{"formula": "CeCsTe2", "sg": "P6_3/mmc, no. 194", "xc": "r2SCAN+rVV10", "calculated Eg^dir [eV]": 1.01, "calculated band-gap energy (incl. SOC) [eV]": 0.93}
{"formula": "Rb2Fe(SO4)2·6H2O", "sg": "P21/c", "xc": "hybrid DFT (HSE06)", "calculated Eg^dir [eV]": 4.30}
{"formula": "CuPO3", "sg": "R-3, no. 148", "xc": "DFT (r2SCAN)", "electric field gradient (EFG) Vzz at copper nuclei [×10²¹ V/m²]": -6.94, "ηQ(Cu)": 0.44, "abs(CQ) for Cu [MHz]": 36.9, "highest zero-field quadrupole resonance frequency of the Cu nuclei [MHz]": 19.1, "electric field gradient (EFG) Vzz at phosphorus nuclei [×10²¹ V/m²]": -6.84, "ηQ(P)": 0.58}
{"formula": "Li7N2Cl", "sg": "R-3m", "xc": "DFT (r2SCAN)", "average volume per atom [Å³/atom]": 12}
{"formula": "BiAu2Pd6", "sg": "C2/m, no. 12", "xc": "DFT (r2SCAN)", "N(EF) including spin-orbit coupling [per eV per atom]": 0.50}
{"formula": "Pt6MgSc5", "sg": "Immm, no. 71", "xc": "DFT (r2SCAN)", "g(EF) [per eV per atom]": 0.47}
{"formula": "V4Sr4O11", "sg": "Pm, no. 6", "xc": "r2SCAN+U", "opposite-spin valence band edge below the VBM [eV]": 1.91, "energy separation between the spin-up and spin-down conduction band minima [eV]": 0.58}
{"formula": "Ho3DyLi4S8", "sg": "R-3m, no. 166", "xc": "DFT (r2SCAN)", "hole effective mass mh* in the (001) plane [m₀]": 2.2, "c-axis hole mass mh,c [m₀]": 0.45}
{"formula": "V2Fe3Ni3", "sg": "Pmmm", "xc": "DFT (r2SCAN)", "C44 [GPa]": 144, "C55 [GPa]": 158, "C66 [GPa]": 152}
{"formula": "ScTl3Sb2Se6", "sg": "C2/m, no. 12", "xc": "r2SCAN+rVV10", "electric field gradient (EFG) Vzz at scandium nuclei [×10²¹ V/m²]": 0.48, "ηQ(Sc)": 0.27, "abs(CQ) for Sc [MHz]": 2.55, "highest zero-field quadrupole resonance frequency of the Sc nuclei [MHz]": 0.543, "electric field gradient (EFG) Vzz at antimony nuclei [×10²¹ V/m²]": -1.35, "ηQ(Sb)": 0.06}
{"formula": "Zn3(AsO4)2", "sg": "P21/c", "xc": "DFT (r2SCAN)", "∂Eg/∂p [meV/GPa]": 20.8, "calculated derivative of the band gap with respect to ln V [eV]": -1.38, "calculated aV (lowest direct gap) [eV]": -2.00, "bulk modulus [GPa]": 66.1}
{"formula": "Np3Fr4Si4O17", "sg": "C2/m, no. 12", "xc": "r2SCAN+U", "⟨q_Bader⟩(Fr) [e]": 0.90, "⟨q_Bader⟩(Np) [e]": 2.76, "⟨q_Bader⟩(Si) [e]": 3.31, "⟨q_Bader⟩(O) [e]": -1.48}
{"formula": "In2Pd2NiMg5", "sg": "P4/mbm, no. 127", "xc": "DFT (r2SCAN)", "In 5p orbital occupancy per atom": 2.7, "occupied In 5p band centre relative to EF [eV]": -2.97}
{"formula": "Hf4YN6", "sg": "Cmcm, no. 63", "xc": "DFT (r2SCAN)", "enthalpy of formation [eV per atom]": -2.0}
{"formula": "CrMo4W4", "sg": "Fmmm, no. 69", "xc": "DFT (r2SCAN)", "interband ε2 at 3 eV": 20, "interband ε2 at 5 eV": 25}
{"formula": "Cr3YRa2O8", "sg": "P4/mmm, no. 123", "xc": "r2SCAN+U", "reflectance at a wavelength of 450 nm [%]": 19, "reflectance at a wavelength of 550 nm [%]": 19, "reflectance at a wavelength of 633 nm [%]": 17, "reflectance at a wavelength of 650 nm [%]": 17}
{"formula": "PaNF", "sg": "R-3m, no. 166", "xc": "hybrid DFT (HSE06)", "calculated band-gap energy [eV]": 0.7}
{"formula": "KPu3Cl8", "sg": "Pm-3m", "xc": "r2SCAN+rVV10", "calculated band-gap energy (incl. SOC) [eV]": 0.00}
{"formula": "Y4Ir2Cu", "sg": "R-3m", "xc": "DFT (r2SCAN)", "product of resistivity and electron mean free path along the least favourable axis [×10⁻¹⁶ Ω m²]": 15.2}
{"formula": "Ta4SiTe4", "sg": "Pbam, no. 55", "xc": "r2SCAN+rVV10", "lightness (L*)": 69, "a* value": 1, "b*": 4, "C* (CIELAB color)": 5}
{"formula": "RuFeNa2O6", "sg": "P2_1/c, no. 14", "xc": "r2SCAN+U", "Fe 3d partial density of states at the Fermi level per eV per Fe atom": 0.086, "Ru 4d partial density of states at the Fermi level per eV per Ru atom": 0.95, "O 2p partial density of states at the Fermi level per eV per O atom": 0.26}
{"formula": "Rh6SrSiAs3", "sg": "P-6m2, no. 187", "xc": "DFT (r2SCAN)", "electric field gradient (EFG) Vzz at arsenic nuclei [×10²¹ V/m²]": 5.16, "ηQ(As)": 0.67, "abs(CQ) for As [MHz]": 38.8, "highest zero-field quadrupole resonance frequency of the As nuclei [MHz]": 20.8}
{"formula": "FeCoBi2O6", "sg": "P4mm, no. 99", "xc": "r2SCAN+U shifted to the HSE06 gap", "refractive index extrapolated to infinite wavelength": 2.37, "high-frequency dielectric constant ε∞": 5.61, "index of refraction n for 589 nm light": 2.50, "long-wavelength refractive-index anisotropy": 0.018, "optical birefringence at 589 nm": 0.026, "Abbe's number": 13}
{"formula": "Ca2FeAl2Si3O12(OH)", "sg": "P21/m", "xc": "r2SCAN+U", "shortest H–O bond length [Å]": 0.97, "shortest Si–O bond length [Å]": 1.57, "shortest Al–O bond length [Å]": 1.84, "shortest Fe–O bond length [Å]": 1.90, "shortest Ca–O bond length [Å]": 2.23}